{"compound": "FrIrCl6", "space_group": "R-3m", "method": "r2SCAN+rVV10", "shortest Ir–Cl bond length [angstrom]": 2.30, "shortest Fr–Cl bond length [angstrom]": 3.75}
{"compound": "CuMgGe2O6", "space_group": "C2/c, no. 15", "method": "r2SCAN+U", "computed band gap [eV]": 2.00}
{"compound": "K3SnGe2Br9", "space_group": "P-3m1, no. 164", "method": "r2SCAN+rVV10", "K 3p orbital occupancy per atom": 6.0, "centre of gravity of the occupied K 3p states with respect to the top of the valence band [eV]": -15.26, "Sn 5s orbital occupancy per atom": 1.9, "centre of gravity of the occupied Sn 5s states with respect to the top of the valence band [eV]": -6.57, "Sn 5p orbital occupancy per atom": 1.6, "Ge 4s orbital occupancy per atom": 1.9}
{"compound": "Cs2Y2Te3Se", "space_group": "P3m1, no. 156", "method": "r2SCAN+rVV10", "shortest Y–Se bond length [angstrom]": 2.94, "shortest Y–Te bond length [angstrom]": 3.08, "shortest Cs–Se bond length [angstrom]": 3.61, "shortest Cs–Te bond length [angstrom]": 3.74}
{"compound": "zinc tungsten nitride (Zn3WN4)", "space_group": "Pmn2_1, no. 31", "method": "r2SCAN shifted to the HSE06 gap", "a-axis refractive index at 589 nm": 2.55, "refractive index nb at 589 nm": 2.56, "real part of the refractive index for E ∥ c at 589 nm": 2.62}
{"compound": "potassium uranium oxide (KU2O6)", "space_group": "F-43m, no. 216", "method": "r2SCAN+U", "atomic volume [Å^3/atom]": 16.8}
{"compound": "Cu2SeS3", "space_group": "Pm, no. 6", "method": "r2SCAN", "unscreened free-carrier plasma energy ħω_p [eV]": 4.74, "lowest bare plasma energy over all polarisations [eV]": 4.18, "lowest plasmon energy [eV]": 1.97, "extent of the optically clear region above the plasmon energy [eV]": 0.00, "plasmonic FOM (−Re ε/Im ε) at 633 nm": 0.05, "solar absorptance at zero transmittance [%]": 50}
{"compound": "Zr-Ir-Pd compound Zr2IrPd", "space_group": "Amm2, no. 38", "method": "r2SCAN", "bulk elastic modulus [GPa]": 166}
{"compound": "hafnium vanadium germanide (Hf2VGe2)", "space_group": "P4/mbm, no. 127", "method": "r2SCAN", "Hf 5d orbital occupancy per atom": 3.2, "band center ε_5d − EF of occupied Hf states [eV]": -2.63, "V 3d orbital occupancy per atom": 3.9, "band center ε_3d − EF of occupied V states [eV]": -1.51, "Ge 4s orbital occupancy per atom": 1.2, "band center ε_4s − EF of occupied Ge states [eV]": -9.71}
{"compound": "Sm-Ir-In compound SmIrIn2", "space_group": "Cmcm, no. 63", "method": "r2SCAN", "ε2^inter(3 eV)": 17, "ε2^inter(5 eV)": 8.4}
{"compound": "praseodymium vanadium germanide (PrVGe3)", "space_group": "P6_3/mmc, no. 194", "method": "r2SCAN", "volume-specific absorption cross-section σ_abs/V of a small sphere in H₂O (400–700 nm) [μm²/μm³]": 8.0, "volume-specific absorption cross-section σ_abs/V of a small sphere in H₂O (700–1350 nm) [μm²/μm³]": 2.4}
{"compound": "rubidium mercury palladium fluoride (RbHgPd2F8)", "space_group": "P-1, no. 2", "method": "r2SCAN", "mh* (6° from c) [m0]": 3.0, "hole effective mass at 7 degrees from the crystallographic a direction [m0]": 8.6}
{"compound": "C18H20O8P2Pb", "space_group": "C2", "method": "r2SCAN+rVV10", "Bader partial charge averaged over Pb sites [e]": 1.55, "Bader partial charge averaged over H sites [e]": 0.12, "Bader partial charge averaged over C sites [e]": 0.01, "Bader partial charge averaged over P sites [e]": 3.45, "Bader partial charge averaged over O sites [e]": -1.38}
{"compound": "calcium cadmium oxide (Ca2Cd3O5)", "space_group": "C2/m, no. 12", "method": "HSE06", "computed band gap [eV]": 2.31}
{"compound": "layered perovskite BaLa4Ti4O15", "method": "r2SCAN", "average QTAIM atomic volume of Ba [Å^3]": 19.8, "average QTAIM atomic volume of La [Å^3]": 17.4, "average QTAIM atomic volume of Ti [Å^3]": 6.9, "average QTAIM atomic volume of O [Å^3]": 12.1}
{"compound": "C3H5N4NaO6", "space_group": "P21/c", "method": "r2SCAN+rVV10", "Bader partial charge averaged over Na sites [e]": 0.90, "Bader partial charge averaged over C sites [e]": 0.64, "Bader partial charge averaged over O sites [e]": -0.59, "Bader partial charge averaged over N sites [e]": -0.24, "Bader partial charge averaged over H sites [e]": 0.33}
{"compound": "BaAu2SiSe4", "space_group": "I222", "method": "r2SCAN+rVV10", "bulk elastic modulus [GPa]": 35}
{"compound": "thallium nickel selenide (TlNi2Se2)", "space_group": "I4/mmm, no. 139", "method": "r2SCAN", "average QTAIM atomic volume of Tl [Å^3]": 28.0, "average QTAIM atomic volume of Ni [Å^3]": 12.2, "average QTAIM atomic volume of Se [Å^3]": 24.4}
{"compound": "V-W-Ru compound V3WRu2", "space_group": "Cmmm, no. 65", "method": "r2SCAN", "average interband ε₂ between 800 and 2500 nm": 65}
{"compound": "cesium yttrium gold telluride (CsYAuTe3)", "space_group": "Cmcm, no. 63", "method": "r2SCAN+rVV10", "computed SOC-corrected band gap [eV]": 0.00}
{"compound": "C14H12ClN5", "space_group": "P-1, no. 2", "method": "r2SCAN+rVV10", "second-order elastic constant C45 [GPa]": -2.7, "second-order elastic constant C46 [GPa]": 0.1, "second-order elastic constant C56 [GPa]": -0.6}
{"compound": "K2HgMnCl6", "space_group": "P-1", "method": "r2SCAN+U+rVV10", "Cl 3p orbital occupancy per atom": 5.7, "centre of gravity of the occupied Cl 3p states with respect to the top of the valence band [eV]": -2.45}
{"compound": "(XeF2)(IF5)", "space_group": "I4/m, no. 87", "method": "r2SCAN+rVV10 shifted to the HSE06 gap", "n∞": 1.65, "ε∞": 2.72, "real part of the complex refractive index at 589 nm": 1.67, "static electronic birefringence": 0.220, "refractive-index anisotropy at 589 nm": 0.237, "V-number": 38}
{"compound": "MgSn", "space_group": "C2/m", "method": "r2SCAN", "Bader partial charge averaged over Mg sites [e]": 1.49, "Bader partial charge averaged over Sn sites [e]": -1.49}
{"compound": "potassium thallium copper bromide (KTlCu2Br4)", "space_group": "I222, no. 23", "method": "r2SCAN shifted to the HSE06 gap with spin–orbit coupling", "n∞": 2.01, "ε∞": 4.04, "real part of the complex refractive index at 589 nm": 2.10, "static electronic birefringence": 0.033, "refractive-index anisotropy at 589 nm": 0.017, "V-number": 15}
{"compound": "Cr-Ni-Ir compound CrNi2Ir", "space_group": "Pmm2, no. 25", "method": "r2SCAN", "average QTAIM atomic volume of Cr [Å^3]": 9.4, "average QTAIM atomic volume of Ni [Å^3]": 11.0, "average QTAIM atomic volume of Ir [Å^3]": 16.5}
{"compound": "holmium nickel antimonide (Ho5Ni2Sb)", "space_group": "I4/mcm, no. 140", "system": "121Sb Mössbauer spectroscopy", "method": "r2SCAN", "Sb isomer shift δ (vs. InSb) [mm/s]": 1.81, "signed quadrupole coupling constant (QCC) of Sb [mm/s]": -0.28, "electric field gradient Vzz at Sb [×10²¹ V/m²]": 0.64, "(Vxx − Vyy)/Vzz at the Sb site": 0.00}
{"compound": "LaCu4Au", "space_group": "F-43m", "method": "r2SCAN", "electronic density of states at the Fermi level N(EF) [per eV per atom]": 0.40}
{"compound": "ZrRhCu", "space_group": "Imm2", "method": "r2SCAN", "electronic density of states at the Fermi level N(EF) [per eV per atom]": 0.39}
{"compound": "C2H6N6O2", "space_group": "Cc, no. 9", "method": "r2SCAN+rVV10", "shortest H–N bond length [angstrom]": 1.02, "shortest C–H bond length [angstrom]": 1.08, "shortest O–N bond length [angstrom]": 1.26, "NN N–N separation [angstrom]": 1.30, "shortest C–N bond length [angstrom]": 1.32}
{"compound": "Rb2ReBr5Cl", "space_group": "I4mm, no. 107", "method": "r2SCAN+rVV10", "m*_DOS (electrons) [m0]": 2.6, "effective density of states in the conduction band at 300 K [cm^-3]": 1e+20, "energy difference from the first conduction band to the next with the same spin [eV]": 0.11, "effective mass of a hole (m*h) [m0]": 1.9, "density-of-states mass md* for holes [m0]": 3.0, "effective density of states in the valence band at 300 K [cm^-3]": 1.3e+20}
{"compound": "calcium rhodium copper arsenide (Ca2Rh4CuAs3)", "space_group": "P-4m2, no. 115", "method": "r2SCAN", "second-order elastic constant C11 [GPa]": 166, "second-order elastic constant C12 [GPa]": 102, "second-order elastic constant C13 [GPa]": 121, "second-order elastic constant C33 [GPa]": 190, "second-order elastic constant C44 [GPa]": 37.9, "second-order elastic constant C66 [GPa]": 48.8}